Computed values

According to DLPNO-CCSD(T)/CBS//B3LYP-D4 plus ωB97M-V/SMD solvation, the aqueous cleavage of the Si-O bond of Si(CH3)3-OH (a cluster model of a low-k organosilicate) by OH⁻ (explicit solvation by 3 further H2O, 1 mol dm⁻³ etchant, by an associative mechanism) (remark: this method missed its lab check) has a Gibbs energy of the reactant complex relative to the separated reactants (25 °C) of 3.8 kJ/mol, a Gibbs energy of the first transition state relative to the separated reactants (Si-O forms, 25 °C) of 76.2 kJ/mol, a Gibbs energy of the intermediate relative to the separated reactants (adduct, 25 °C) of 61.2 kJ/mol, a Gibbs energy of the second transition state relative to the separated reactants (Si-O breaks, 25 °C) of 79.0 kJ/mol and a Gibbs energy of the product complex relative to the separated reactants (25 °C) of 4.6 kJ/mol.
At the LC-ωPBE-D3(BJ)/SMD//B3LYP-D4 level, aqueous-phase scission of the hafnium–oxygen bond in Hf(OH)3-OHf(OH)3 (a molecular model for HfO2) by the HF2⁻ ion (3 extra explicit H2O, [etchant] = 1 M, incoming ligand coordinates to the metal first) (remark: this method missed its lab check; includes the metal's uptake of water; the metal may hold too few waters; forms with a further bridge, which can be much lower, were left out) shows a Gibbs energy of the reactant complex relative to the separated reactants (25 °C) of -84.1 kJ/mol, a Gibbs energy of the first transition state relative to the separated reactants (Hf-F forms and H transfer, 25 °C) of -70.5 kJ/mol, a Gibbs energy of the first intermediate relative to the separated reactants (with the bond whole and a new group other than water on the metal, 25 °C) of -141.4 kJ/mol, a Gibbs energy of the second transition state relative to the separated reactants (Hf-F forms, 25 °C) of -103.6 kJ/mol, a Gibbs energy of the second intermediate relative to the separated reactants (with the bond whole and a new group other than water on the metal, 25 °C) of -179.2 kJ/mol and a Gibbs energy of the third transition state relative to the separated reactants (Hf-O breaks, 25 °C) of -116.5 kJ/mol.
At the LC-ωPBE-D3(BJ)/SMD//B3LYP-D4 level, Ge–O bond cleavage in Ge(OH)3-OSiH3, a cluster model of oxidized SiGe, via acidic hydrolysis with H3O⁺ in aqueous solution (1 extra explicit H2O, etchant concentration 1 mol/L, stepwise via adduct) (remark: this method missed its lab check; with so few waters the separated reactants lie too high, so the etchant seems too reactive) shows a Gibbs energy of the reactant complex relative to the separated reactants (25 °C) of 24.5 kJ/mol, a Gibbs energy of the first intermediate relative to the separated reactants (adduct, 25 °C) of 64.9 kJ/mol, a Gibbs energy of the second intermediate relative to the separated reactants (adduct, 25 °C) of 46.9 kJ/mol, a Gibbs energy of the third transition state relative to the separated reactants (Ge-O breaks and H transfer, 25 °C) of 53.6 kJ/mol and a Gibbs energy of the product complex relative to the separated reactants (25 °C) of 41.8 kJ/mol.
According to ωB97M-V/SMD//B3LYP-D4, the aqueous cleavage of the B-O bond of B(OH)2-OSi(OH)3 (a cluster model of borosilicate glass) by HF with HCl (3 further explicit waters, etchant at 1 mol/L, its parts already together, associative path) (remark: this method missed its lab check) has a Gibbs energy of the reactant complex relative to the separated reactants (25 °C) of 21.3 kJ/mol.
According to ωB97M-V/SMD//B3LYP-D4, the aqueous oxidation of the Si-P bond of SiH2(OH)-PH2 (a cluster model of phosphorus-doped silicon) by H2O2 with HCl (microsolvated by 3 additional waters, 1 M etchant with its components preassociated, oxidation via a stepwise route) (remark: this method missed its lab check) has a Gibbs energy of the reactant complex relative to the separated reactants (25 °C) of 19.7 kJ/mol, a Gibbs energy of the first transition state relative to the separated reactants (Si-O forms and 2 H transfers, 25 °C) of 57.0 kJ/mol, a Gibbs energy of the intermediate relative to the separated reactants (adduct, 25 °C) of 47.5 kJ/mol, a Gibbs energy of the second transition state relative to the separated reactants (P-O forms, Si-P breaks, O-O breaks and H transfer, 25 °C) of 98.8 kJ/mol and a Gibbs energy of the product complex relative to the separated reactants (25 °C) of -409.0 kJ/mol.
According to r²SCAN-D4/SMD//B3LYP-D4, acid-mediated (H3O⁺) hydrolytic scission of the Si–O bond in aqueous Si(OH)3-OAl(OH)2(H2O) (a molecular model of aluminum silicate) (explicit solvation by 3 further H2O, 1 mol dm⁻³ etchant, by an associative mechanism) (remark: this method missed its lab check; includes the metal's uptake of water; the metal may hold too few waters; forms with a further bridge, which can be much lower, were left out) has a Gibbs energy of the reactant complex relative to the separated reactants (25 °C) of -27.8 kJ/mol, a Gibbs energy of the first intermediate relative to the separated reactants (adduct, 25 °C) of 30.5 kJ/mol, a Gibbs energy of the second transition state relative to the separated reactants (H transfer, 25 °C) of 36.1 kJ/mol, a Gibbs energy of the second intermediate relative to the separated reactants (adduct, 25 °C) of 16.0 kJ/mol and a Gibbs energy of the third transition state relative to the separated reactants (Si-O breaks, 25 °C) of 35.6 kJ/mol.
According to DLPNO-CCSD(T)/CBS//B3LYP-D4 plus ωB97M-V/SMD solvation, the aqueous cleavage of the Si-Si bond of SiH(NH2)2-SiH3 (a cluster model of silicon-rich nitride) by F⁻ (explicit solvation by 3 further H2O, 1 mol dm⁻³ etchant, by an associative mechanism) (remark: this method missed its lab check) has a Gibbs energy of the reactant complex relative to the separated reactants (25 °C) of 39.9 kJ/mol, a Gibbs energy of the first transition state relative to the separated reactants (Si-F forms, 25 °C) of 48.2 kJ/mol, a Gibbs energy of the first intermediate relative to the separated reactants (adduct, 25 °C) of 37.1 kJ/mol, a Gibbs energy of the second transition state relative to the separated reactants (Si-Si breaks, 25 °C) of 61.5 kJ/mol, a Gibbs energy of the second intermediate relative to the separated reactants (with the bond broken and a new group on the center, 25 °C) of 41.0 kJ/mol and a Gibbs energy of the third transition state relative to the separated reactants (H transfer, 25 °C) of 66.5 kJ/mol.
At the PBE0-D3(BJ)/SMD//B3LYP-D4 level, the rupture of the Zr–N linkage of ZrF3-NH2, a molecular model of the oxidised zirconium nitride surface, by the F⁻ anion in aqueous medium (3 extra explicit H2O, [etchant] = 1 M, incoming ligand coordinates to the metal first) (remark: this method missed its lab check; includes the metal's uptake of water; the metal may hold too few waters) shows a Gibbs energy of the reactant complex relative to the separated reactants (25 °C) of -117.6 kJ/mol, a Gibbs energy of the first transition state relative to the separated reactants (Zr-F forms, 25 °C) of -88.1 kJ/mol, a Gibbs energy of the intermediate relative to the separated reactants (with the bond whole and a new group other than water on the metal, 25 °C) of -154.1 kJ/mol, a Gibbs energy of the second transition state relative to the separated reactants (Zr-N breaks, 25 °C) of -102.8 kJ/mol and a Gibbs energy of the product complex relative to the separated reactants (25 °C) of -148.0 kJ/mol.
At the LC-ωPBE-D3(BJ)/SMD//B3LYP-D4 level, Si-O bond scission in Si(OSiH3)(CH3)2-OSiH3 (low-k SiCOH cluster model) by aqueous F⁻ in the presence of NH4⁺ (3 additional explicit water molecules, 1 M preassociated etchant, associative pathway) (remark: this method missed its lab check) shows a Gibbs energy of the reactant complex relative to the separated reactants (25 °C) of 36.0 kJ/mol, a Gibbs energy of the first transition state relative to the separated reactants (Si-F forms, 25 °C) of 70.7 kJ/mol, a Gibbs energy of the intermediate relative to the separated reactants (adduct, 25 °C) of 67.3 kJ/mol, a Gibbs energy of the second transition state relative to the separated reactants (Si-O breaks, 25 °C) of 84.7 kJ/mol and a Gibbs energy of the product complex relative to the separated reactants (25 °C) of 60.3 kJ/mol.
At the PBE0-D3(BJ)/SMD//B3LYP-D4 level, the oxidation of the Ge–Ge bond in the germanium cluster model GeH(OH)2–GeH3 by ClO⁻ in aqueous solution (with 3 extra water molecules treated explicitly, 1 mol L⁻¹ etchant, oxidation via a multistep mechanism) (remark: this method missed its lab check) shows a Gibbs energy of the reactant complex relative to the separated reactants (25 °C) of 19.1 kJ/mol, a Gibbs energy of the intermediate relative to the separated reactants (adduct, 25 °C) of 39.3 kJ/mol, a Gibbs energy of the second transition state relative to the separated reactants (Ge-O forms, Ge-Ge breaks and O-Cl breaks, 25 °C) of 72.7 kJ/mol and a Gibbs energy of the product complex relative to the separated reactants (25 °C) of -331.2 kJ/mol.
At the PBE0-D3(BJ)/SMD//B3LYP-D4 level, aqueous-phase scission of the zirconium–oxygen bond in Zr(OH)3-OZr(OH)3 (a molecular model for ZrO2) by the HF2⁻ ion (no additional explicit H2O molecules, 1 mol/L etchant, path in which the incoming group first binds to the metal) (remark: this method missed its lab check; includes the metal's uptake of water; the metal may hold too few waters; with so few waters the separated reactants lie too high, so the etchant seems too reactive; forms with a further bridge, which can be much lower, were left out) shows a Gibbs energy of the reactant complex relative to the separated reactants (25 °C) of -0.2 kJ/mol, a Gibbs energy of the first transition state relative to the separated reactants (Zr-F forms and H transfer, 25 °C) of 6.6 kJ/mol, a Gibbs energy of the first intermediate relative to the separated reactants (with the bond whole and a new group other than water on the metal, 25 °C) of -42.5 kJ/mol, a Gibbs energy of the second transition state relative to the separated reactants (Zr-F forms, 25 °C) of -25.7 kJ/mol, a Gibbs energy of the second intermediate relative to the separated reactants (with the bond whole and a new group other than water on the metal, 25 °C) of -92.4 kJ/mol and a Gibbs energy of the third transition state relative to the separated reactants (H transfer, 25 °C) of -27.7 kJ/mol.
At the ωB97M-V/SMD//B3LYP-D4 level, the aqueous cleavage of the Si-O bond of Si(OSiH3)2F-OSiH3 (a cluster model of SiO2) by NH2OH (by its O) (3 further explicit waters, etchant at 1 mol/L, associative path) (remark: this method missed its lab check) shows a Gibbs energy of the reactant complex relative to the separated reactants (25 °C) of 24.0 kJ/mol, a Gibbs energy of the first transition state relative to the separated reactants (Si-O forms, 25 °C) of 41.2 kJ/mol, a Gibbs energy of the first intermediate relative to the separated reactants (adduct, 25 °C) of 15.0 kJ/mol, a Gibbs energy of the second intermediate relative to the separated reactants (adduct, 25 °C) of 72.7 kJ/mol and a Gibbs energy of the product complex relative to the separated reactants (25 °C) of 23.4 kJ/mol.